formula & symmetry & case & method & result \\
\hline
CuAu-ordered GaP$_{0.5}$As$_{0.5}$ & P-4m2 & neutral P monovacancy ($\mathrm{V_{P}}$), 32-atom simulation cell & DFT-LDA & mean outward shift of the defect site's first shell of neighbours -0.225 Å; largest shift of a host atom 0.247 Å \\
C3 Cr1 Mo1 Ta1 & P3m1 & substitutional vanadium on the Ta site, biaxial ε$_∥$ = +1% on (0001), 25% V & r2SCAN meta-GGA & density of states within about 0.4 eV of the Fermi level 0.400 states/eV per atom; spin polarisation near the Fermi level 23.88 %; net spin moment of the cell 9.09 μB; largest spin moment on one atom 2.041 μB \\